Within r2SCAN, CuAsS in Pmn21 (on the lattice of NiAsS) is found to have a ρ(300 K) of 34 uOhm cm.
Within rVV10, SnSe in #166 (fixed GeSe cell) (remark: without LO-TO splitting) is found to have a highest-frequency Γ mode without LO–TO splitting of 214 1/cm.
HgZn₃S₂Te₂ in #160 was studied in Stillinger-Weber (force field), where its incompressibility equals 87 GPa.
Ti₂Rh₂AsP in #115 was studied in optB86b-vdW (remark: without LO-TO splitting), where its highest-frequency Γ mode without LO–TO splitting equals 320 1/cm.
Within r2SCAN, ZrSnS₂Se₂ in #44 is found to have an enthalpy of formation of -1.0 eV atom⁻¹.
Within PET-OMAD-S+D3(BJ) (machine-learned potential), GeSi7C8 in P-4m2 is found to have a lowest optical-branch frequency at the BZ center (negative for an imaginary mode) of 131.1 1/cm, an average lattice thermal conductivity at 300 K of 230.1 W/m·K, a phonon thermal conductivity perpendicular to the c-axis at 300 K of 275.4 W/m·K, a c-axis lattice thermal conductivity at 300 K of 139.5 W/m·K and a κ_l,avg (300 K, no isotope scattering) of 291.5 W/m·K.
Within r2SCAN, BaFeAsO₆ in #149 (remark: not the ground state) is found to have an electron band mass of 1.30 m_0.
Within MACE-MPA-0 (machine-learned potential), Pt₃S in #63 (remark: doubtful: it relaxed to a cell whose proportions differ from the given one's by over 8%; without LO-TO splitting) is found to have a highest-frequency Γ mode without LO–TO splitting of 252 1/cm.
InAlO₃ in #11 was studied in TPSS, where its calculated band gap E_g equals 2.8 eV.
BaO₄Br₂ in #68 was studied in PBEsol, where its low-frequency dielectric constant equals 7.
Ca₂PdIn in #123 was studied in PBEsol (remark: without LO-TO splitting), where its highest-frequency Γ mode without LO–TO splitting equals 213 1/cm.
MgZn₃S₂Se₂ in #160 was studied in MACE-MPA-0+D3(BJ) (machine-learned potential), where its cell volume per atom equals 22 A^3/atom.
Au₆LiAg in #65 ([010] axis strained uniaxially by -1.5%) was studied in MACE-MPA-0 (machine-learned potential), where its strain energy E_s equals 0.532 meV/atom and its applied uniaxial stress (σ > 0 for tension) equals -0.627 GPa.
Cu₂TiSTe₂ in #12 (fixed Cu₂ZrSTe₂ cell) was studied in PBEsol (remark: doubtful: the gap is so narrow that the bands may be crossed or inverted), where its calculated smallest direct gap equals 0.250 eV.
Within PBEsol, Ba₂Mg₂Te₃Se in #6 is found to have an enthalpy of formation of -1.3 eV atom⁻¹.
Cd₂HgSTe₂ in #44 was studied in HSE06, where its cell volume per atom equals 32 A^3/atom.